compound; space group; case; method; remark; result
MgSc2Ga2; P4/mbm; Cd substituting for Ga, 12.5% Cd; GGA-PBEsol; -; DOS near EF (about ±0.4 eV) 0.728 states/eV per atom
IrRu₂HfO₈; P2/m, #10; substitutional N on the O site (N_O) (next to 2 Ir and 1 Ru), 6.25% N doping; GGA-PBE; -; DOS near EF (about ±0.4 eV) 0.561 states/eV per atom
Ti2SSe3; P3m1; -; PBE+D3(BJ); -; DOS near EF (about ±0.4 eV) 0.297 states/eV per atom
AuPtLa₂; Amm2, #38; -; GGA-PBEsol; -; DOS near EF (about ±0.4 eV) 0.775 states/eV per atom
CSi₃; P3m1, #156; -; DFT-LDA; -; DOS near EF (about ±0.4 eV) 0.189 states/eV per atom
VWSe₄; P-6m2, #187; substitutional Nb on the W site (Nb_W), 1-in-4 replacement; PBE+D3(BJ); -; "DOS near EF (about ±0.4 eV) 0.416 states/eV per atom; near-EF spin polarization -17.07 %; total magnetic moment per cell 3.408 μB; highest spin magnetic moment among all atomic sites 0.864 μB"
NbMoN2; Pmm2; Ta substituting for Nb, 1 in 8; PW91; -; DOS near EF (about ±0.4 eV) 0.395 states/eV per atom
Ti₃CN₂; P-3m1, #164; -; revPBE; -; DOS near EF (about ±0.4 eV) 0.380 states/eV per atom
B20 RhGe; P213; -; GGA-PBEsol; doubtful; DOS near EF (about ±0.4 eV) 0.328 states/eV per atom
Mo₂Hf₂C₃; R3m, #160; neutral C vacancy (V_C) (site 1 of 3), supercell of 28 atoms; r²SCAN; -; DOS near EF (about ±0.4 eV) 0.414 states/eV per atom
WN; P6₃mc, #186; neutral interstitial B atom (Bᵢ), supercell of 36 atoms; GGA-PBE; -; DOS near EF (about ±0.4 eV) 0.568 states/eV per atom
NbWSe2S2; Pm; -; GFN1-xTB (tight binding); -; "DOS near EF (about ±0.4 eV) 0.547 states/eV per atom; formation energy referenced to the Pm phases of NbWS₄ and NbWSe₄ -26.65 meV per atom"
Ga₂Zr; Cmmm, #65; substitutional Zn on the Ga site (Zn_Ga) (site 2 of 3), 6.25% Zn doping; GGA-PBE; -; DOS near EF (about ±0.4 eV) 0.388 states/eV per atom
MoW₂GeSi₅; Cm, #8; neutral Ge on the Si site (Ge_Si) (next to 1 Mo, 5 Si and 4 W), supercell of 27 atoms; GGA-PBEsol; -; DOS near EF (about ±0.4 eV) 0.148 states/eV per atom
NaCu2; Fd-3m; Pb substituting for Na, 1 in 8; r2SCAN+SOC; -; DOS near EF (about ±0.4 eV) 0.299 states/eV per atom
ordered Hf₀.₅Zr₀.₅Se₀.₅Te₁.₅; P3m1, #156; substitutional Br on the Te site (Br_Te) (site 2 of 6), 1-in-18 replacement; PBE+D3(BJ); -; DOS near EF (about ±0.4 eV) 0.301 states/eV per atom
TiN; -; substitutional S on the N site (S_N), 1-in-16 replacement; r²SCAN; -; DOS near EF (about ±0.4 eV) 0.407 states/eV per atom
Ba₃N; P-31m, #162; neutral Ba vacancy (V_Ba), supercell of 24 atoms; GGA-PBE; -; DOS near EF (about ±0.4 eV) 0.825 states/eV per atom
Si₅C; Imm2, #44; -; GFN1-xTB (tight binding); -; DOS near EF (about ±0.4 eV) 0.086 states/eV per atom
C15 Co₂Hf; -; neutral Co on the Hf site (Co_Hf), supercell of 24 atoms; DFT-LDA; -; "DOS near EF (about ±0.4 eV) 1.499 states/eV per atom; near-EF spin polarization -3.61 %; total magnetic moment per cell 0.779 μB; highest spin magnetic moment among all atomic sites 0.377 μB"
Ti₂LiO₄; I4₁/amd, #141; -; GGA-PBEsol; -; DOS near EF (about ±0.4 eV) 0.349 states/eV per atom
AlNi₂Nb; Fm-3m, #225; -; WC; -; DOS near EF (about ±0.4 eV) 0.692 states/eV per atom
NbRuO₄; Cmmm, #65; neutral O vacancy (V_O) (next to 1 Nb and 2 Ru), supercell of 24 atoms; GGA-PBE; -; DOS near EF (about ±0.4 eV) 0.555 states/eV per atom
TaSiC₂; P-4m2, #115; substitutional N on the C site (N_C), 1-in-16 replacement; GGA-PBEsol; -; DOS near EF (about ±0.4 eV) 0.471 states/eV per atom
CrV₃O₈; Cmmm, #65; -; r²SCAN; -; "DOS near EF (about ±0.4 eV) 0.341 states/eV per atom; near-EF spin polarization 98.15 %; highest spin magnetic moment among all atomic sites 2.161 μB"
BiLa₂O₂; I4/mmm, #139; neutral Bi vacancy (V_Bi), supercell of 25 atoms; r²SCAN; -; DOS near EF (about ±0.4 eV) 0.219 states/eV per atom
ordered TiSnTe₁.₅S₀.₅Se₂; -; 2D sheet; GGA-PBE; doubtful: the cells may differ in a second way, such as a distortion that only some of them made, so their differences needn't come from the stated change; DOS near EF (about ±0.4 eV) 0.284 states/eV per atom
Ti₂CTe₂; Fmmm, #69; -; DFT-LDA; -; DOS near EF (about ±0.4 eV) 0.649 states/eV per atom
Ga₂Nb₃; P4/mbm, #127; -; rSCAN; -; DOS near EF (about ±0.4 eV) 0.396 states/eV per atom
Nb₂Hf₂C₂PN; I4/mmm, #139; neutral P vacancy (V_P), supercell of 32 atoms; GGA-PBEsol; -; DOS near EF (about ±0.4 eV) 0.382 states/eV per atom
HfTi₂CN₂; Imm2, #44; substitutional Nb on the Ti site (Nb_Ti) (site 2 of 2), 1-in-10 replacement; r²SCAN; -; DOS near EF (about ±0.4 eV) 0.340 states/eV per atom
Al₃Ir; Pm-3m, #221; substitutional Ni on the Ir site (Ni_Ir), 1-in-8 replacement; PW91; -; DOS near EF (about ±0.4 eV) 0.296 states/eV per atom